DFT results

| Compound | Case | Theory | Remark | Result |
|---|---|---|---|---|
| the gas-phase ion-pair formation e⁻ + POI → PO⁺ + I⁻ + e⁻ | - | ωB97M-V//ωB97X-D3(BJ) | not checked against measurements | thermochemical threshold energy at 0 K 7.63 eV |
| gaseous AlMe2(dmae) | name: (2-dimethylaminoethoxo)dimethylaluminium | binary-encounter-Bethe (BEB) theory on Hartree-Fock orbitals with an ωB97M-V threshold | not checked against measurements | peak total electron-impact ionization cross section 22.2 Å²; electron energy at the peak of the ionization cross section 76 eV |
| the aqueous cleavage of the Si-N bond of Si(OH)2-NH in the ring Si(OH)2NH(SiH2NH) (a cluster model of silicon nitride) by HF with H3O⁺ | 3 further explicit waters, etchant at 1 mol/L, its parts already together, associative path | r²SCAN-D4/SMD//B3LYP-D4 | this method missed its lab check; ωB97M-V's Si-N barriers are far below those from measured etch rates | Gibbs energy barrier at 25 °C (largest rise from the reactants or any minimum reached first, even off the path) 9.3 kJ/mol; log10 of the Eyring rate per bond in s⁻¹ (25 °C, 1 mol/L of preassociated etchant) 11.2 |
| hydroxylated (-111) surface of monoclinic HfO2 with 2.3 terminal and 2.3 bridging OH groups per nm² | surface Hf atom (bonded to 6 O and H; 1.9 Å below the adsorbate-free surface's top heavy atom; one of 2 alike) beside reacted B2H6 (rearranged), coverage 0.76 per nm² | PBEsol ΔSCF on r²SCAN+rVV10 geometries | its lab check passed, but had no case like this; its calibration, in a metal, may not carry over; other products may be lower; less sure for a transition metal in a compound | core-level Hf 4f7/2 binding energy (from the vacuum level of the adsorbate-free surface, calibrated to one measured line) 21.04 eV |
| antiperovskite TlY3C | r2SCAN structure | PBEsol + Boltzmann transport with a constant mean free path | not checked against measurements; its Fermi surface is small, so slight doping could change this greatly | transverse orbital magnetoresistance Δρ/ρ (averaged over three axes, with field times mean free path at 100 T nm) 8.2 %; transverse orbital magnetoresistance Δρ/ρ (averaged over three axes, with field times mean free path at 1000 T nm) 200 %; longitudinal orbital magnetoresistance Δρ/ρ (averaged over three axes, with field times mean free path at 100 T nm) 1.0 %; longitudinal orbital magnetoresistance Δρ/ρ (averaged over three axes, with field times mean free path at 1000 T nm) 5.8 % |
| InGaZnO4 in a low-density amorphous state at 4.75 g/cm³ | O atom (bonded to 1 In, 1 Ga and 2 Zn; 3.38 Å from the defect) at an O vacancy (charge +2; the missing O was bonded to 1 Ga and 2 Zn; nearest metals Ga at 2.5 Å, Zn at 2.8 Å, Zn at 2.9 Å, In at 3.0 Å and Ga at 3.7 Å) | r²SCAN | not checked against measurements; a learned potential made the glass; without the cell's charged background, about 0.2 eV higher per unit of positive charge; with the core hole its sign may differ | initial-state O 1s binding-energy shift (relative to its element's mean in the defect-free film) 1.21 eV; initial-state O 1s binding-energy shift (relative to the same atom without the defect) 0.46 eV |
| the gas-phase dissociative ionization e⁻ + FeCpCl → FeCp⁺ + Cl + 2 e⁻ | - | PBE0-D3(BJ)//ωB97X-D3(BJ) | not checked against measurements | thermochemical threshold energy at 0 K 11.35 eV |
| non-crystalline In–Ga–Zn oxide with [In]:[Ga]:[Zn] = 2:1:1 | O atom (bonded to 3 In and 1 Zn; 2.79 Å from the defect) at interstitial H (charge -1; as H on metal; nearest metals Zn at 1.6 Å, Ga at 1.8 Å, In at 3.0 Å, In at 3.2 Å and Zn at 3.3 Å) | HSE06 on r²SCAN geometries | such values missed their lab check; a learned potential made the glass; usually not the lowest form at this charge | quadrupole coupling C_Q of ¹⁷O 2.91 MHz |
| gas-phase dissociative electron attachment e⁻ + CuH(hfac) → Cu(hfac)⁻ + H | hfac: hexafluoroacetylacetonato | ωB97M-V//ωB97X-D3(BJ) | not checked against measurements; the double hybrid and the other functionals disagree | thermochemical threshold energy at 0 K 0.22 eV |
| non-crystalline In–Ga–Zn oxide with [In]:[Ga]:[Zn] = 5:1:3 | O atom (bonded to 1 Ga and 2 Zn; 3.32 Å from the defect) at interstitial H (charge -1; as a hydroxyl; nearest metals Zn at 2.3 Å, Zn at 2.6 Å, Zn at 2.6 Å, In at 2.7 Å and Ga at 3.0 Å) | r²SCAN | such values missed their lab check; a learned potential made the glass; it may ionize in a larger cell; metals trap two of the electrons, and in HSE06 such forms are almost never as stable as charge +1 | quadrupole coupling C_Q of ¹⁷O -4.39 MHz; field-gradient asymmetry η 0.69 |
| *MoO2Cl2 → *MoOCl2 + *O on Mo(110) predosed with chlorine to 8.0 atoms nm⁻² | 1.12 nm² cell | harmonic transition-state theory on optB88-vdW//rev-vdW-DF2 | the same calculation in rev-vdW-DF2 missed its lab check on clean surfaces' barriers; the layer rearranges into a higher form than its reference, and a lower one may exist; the saddle has no imaginary mode on a rigid slab; may be too fast, as any rise to the separated fragments isn't counted | log10 of the forward rate constant in s⁻¹ (200 °C) 5.1; log10 of the forward rate constant in s⁻¹ (300 °C) 6.4; log10 of the forward rate constant in s⁻¹ (400 °C) 7.3 |
| (0001) face of ruthenium with 25% of its hcp hollows filled by oxygen in a 2×2 superstructure | N atom (in H3N2; bonded to 2 H and N, and to Ru of the surface) of the adsorbed product of the step N2H4 → NHNH2* + H* (N2H4 dissociates at a bond to H), coverage 0.99 per nm² | RPBE ΔSCF on r²SCAN+rVV10 geometries | the product may have lower forms | core-level N 1s binding energy (from the Fermi level, calibrated to one measured line) 400.61 eV |
| gaseous WHCl⁻ | anion of: chlorohydridotungsten | ωB97M-V//ωB97X-D3(BJ) | - | ground-state spin multiplicity 6 |
| SiCl2 adsorbed on bare W(110) | coverage 0.88 per nm², intact | r²SCAN+rVV10 | at best metastable, as a reacted form is lower in r2SCAN+rVV10 | net Bader charge on the adsorbate -0.68 e; work function change on adsorption -0.23 eV |
| BC* dissociation into B* and C* on the Al-terminated Al3Ti(110) surface | - | harmonic transition-state theory on RPBE//rev-vdW-DF2 | the saddle has no imaginary mode on a rigid slab; the surface itself rearranges | log10 of the forward rate constant in s⁻¹ (200 °C) -9.4; log10 of the forward rate constant in s⁻¹ (300 °C) -5.5; log10 of the forward rate constant in s⁻¹ (400 °C) -2.7 |
| TaF3 adsorbed on Si-terminated TaSi2(10-12) | - | rev-vdW-DF2 | this method missed its lab check; some starts fell apart, so it may be short-lived | adsorption energy (negative if bound) -3.09 eV; formation energy (against Ta(s), HF(g) and H2(g)) -3.75 eV |
| CoCp adsorbed on Co/Si-terminated CoSi(100) | - | rev-vdW-DF2 | this method missed its lab check | formation energy (against Co(s), CH4(g) and H2(g)) 4.28 eV |
| alpha-aluminum(III) oxide | ruthenium hopping between interstitial positions, path: the lowest for long-range travel along one line, charge +2 | HSE06 | not checked against measurements | migration barrier 4.45 eV; migration volume (positive if pressure raises the barrier) 6.2 Å³; slope of the migration barrier with tensile biaxial strain in the (001) plane -128 meV/%; slope of the migration barrier with tensile strain under uniaxial stress along [100] (minimum over orientations) -121 meV/%; slope of the migration barrier with tensile strain under uniaxial stress along [100] (maximum over orientations) -6 meV/% |
| α-AlF3(11-20) slab | ligand transfer F* + TiCl4 → Cl* + TiFCl3, which hands Cl to a top Al atom (originally bonded to 5 F), 1.39 nm² cell | HSE06-D3(BJ)//r²SCAN+rVV10 | r2SCAN+rVV10 missed its lab check on barriers; a higher saddle may lie on the way; a lower path may exist | transition-state energy (relative to the separated reactants) -1.01 eV; reverse barrier (from the adsorbed products) 0.45 eV; overall barrier (largest rise from any state to a later one, desorption included) 1.53 eV |
| SiHF-Si + H2O2 reaction (aqueous Si-Si oxidation, Si(100) modeled as an edge of the H-terminated Si10 cage) | 3 further explicit waters, etchant at 1 mol/L, multistep oxidation | r²SCAN-D4/SMD//B3LYP-D4 | this method missed its lab check; the change with temperature is unreliable | log10 of the Eyring rate per bond in s⁻¹ (80 °C, 1 mol/L of etchant) 5.0 |
| substitutional N at the O site in a-InGaZnO with In:Ga:Zn = 2:1:3 | at an O site originally bonded to Zn at 1.85 Å, Zn at 2.10 Å, In at 2.15 Å | HISS | a learned potential made the glass; not checked against measurements, and a related check on crystals missed; one site in one model | transition level below conduction band (+1/-1) 0.91 eV; transition level above valence band (+1/-1) 2.00 eV |
| amorphous SiO2 with 4.1 OH per nm² | tricarbonyl(cycloheptatriene)molybdenum adsorbed on a full inhibitor layer of butylphosphonic acid (bound by BuPO3H2 + OH* → PC4H10O3* + H2O; 3.4 per nm²), 1.45 nm² cell | rev-vdW-DF2//r²SCAN+rVV10 | not checked against measurements; one patch of a glass that a learned potential made; the slab has a lower form | molecular adsorption energy (negative if bound) -0.68 eV |
| Re at the coincidence interface of Mo(110) with bcc Ta(110) | one solute atom per 0.63 nm², matched at 9:8 surface cells, rotated by 19.5°, Ta strained by 1.1% and 1.1% | r²SCAN | not checked against measurements; an idealized interface, with no sites tried inside the Ta; an atom of the conductor has entered the other material | segregation energy from a substitutional site in bulk Mo (negative if bound) (most stable site) -0.53 eV |
| the reaction Rh(cod)(Cp)* → Rh(cyclo[CCHCHCHCH])(cod)* + H* on Rh(111) precovered with 5.7 NH per nm² | 1.57 nm² cell, cod: 1,5-cyclooctadiene | harmonic transition-state theory on r²SCAN+rVV10//rev-vdW-DF2 | the same calculation in rev-vdW-DF2 missed its lab check on clean surfaces' barriers; any barrier to entering the layer is left out; the slab's lower magnetic state isn't used; may be too fast, as any rise to the separated fragments isn't counted | log10 of the reaction probability per collision from the gas (300 °C, if the layer doesn't block it) -0.1 |